DFT results

TaNO (I4<sub>1</sub>md) (ε<sub>biax</sub> = -0.75% in the (001) plane) was studied in BEEF-vdW, where its calculated band-gap energy equals 1.72 eV. Measurements on unstrained TaNO (P21/c) find a band gap of 2.5 eV (approximate value).
In<sub>4</sub>GaAs<sub>2</sub>P<sub>3</sub> (R3m) was studied in HISS, where its electron band mass equals 0.10 m_0.
silver yttrium gallium selenide (Ag<sub>2</sub>YGaSe<sub>4</sub>) (I-4) was studied in PET-MAD-S 1.6 (machine-learned potential), where its G<sub>VRH</sub> equals 8.80 GPa, its Hill Young's modulus E<sub>H</sub> equals 24.93 GPa, its second-order elastic constant C<sub>11</sub> equals 55.83 GPa, its second-order elastic constant C<sub>12</sub> equals 45.23 GPa, its second-order elastic constant C<sub>13</sub> equals 46.89 GPa and its second-order elastic constant C<sub>33</sub> equals 61.77 GPa.
Within DFT-PBEsol, Hf2ZrAlC4 (Pmmm) (remark: without LO-TO splitting) is found to have a highest optical phonon frequency at Γ of 689 cm^-1.
MnCoAl intermetallic (P4/nmm) was studied in HSE12 (remark: doubtful: it relaxed to a cell whose proportions differ from the given one's by over 8%), where its volume equals 14.8 Å^3/atom.
Ga2AlSb3 (P63mc) was studied in DFT-r2SCAN, where its D<sub>calc</sub> equals 5.066 g/cc, its average nearest-neighbor distance equals 2.659 Å, its a-axis length equals 4.332 Å, its lattice parameter c equals 21.44 Å and its mean Sb-site bond distance (CN = 4) equals 2.662 Å.
La2CoNi5Cu4 (Cmmm) was studied in DFT-r2SCAN (remark: doubtful: the average over energy may be far from the value at the Fermi level itself, and can even change the other way), where its electronic density of states near the Fermi level (within about 0.4 eV) equals 0.589 states/eV per atom.
NaLi<sub>2</sub>VS<sub>2</sub>Se<sub>2</sub> (Cmm2) was studied in vdW-DF2, where its volume equals 32.1 Å^3/atom.